Si2GeO6 (C222); r²SCAN (remark: doubtful: it includes the strain energy of another functional's geometry); energy of mixing from SiO2 and GeO2 in the P6222 structure 4.290 meV/atom